Compound  Space group  Theory  Maximum phonon frequency (r2SCAN) [cm-1]  Minimum r2SCAN phonon frequency at cell-doubling zone-boundary points (negative if imaginary) [cm-1]  Upper bound over lower bound of the lowest forbidden phonon frequency range (DFT-r2SCAN, 1 if there is none)  Harmonic vibrational heat capacity per unit volume at 298 K calculated with r2SCAN [MJ/(m³·K)]
MnFeNi2B4  Imm2  r²SCAN, harmonic  807  101  1.38  3.71
Co₃P  P4/nmm  r²SCAN, harmonic  448  11  1.22  3.23